Task: estimate the r²SCAN+rVV10 result for the reaction O-H* + Si(nPr)(OMe)3 → O-Si(OMe)3* + C3H8 (first ligand exchange) on α-cristobalite SiO$_{2}$(101) with 4.9 Q3 silanols (single Si-OH) per nm² (surface cell area 1.63 nm²) (remark: this method missed its lab check on barriers; a higher saddle may lie on the way).
Answer: barrier height referenced to the adsorbed state 2.04 eV, transition state energy with respect to the isolated reactants 0.89 eV and reverse barrier from the adsorbed products 2.99 eV